Simulation summary

r²SCAN predicts that Co₃Ni₅ [Pmm2] has a formation energy of 0.0 eV per atom.

r²SCAN predicts that KTlIn2Cl4 [P2/m] has a formation energy of -1.3 eV per atom.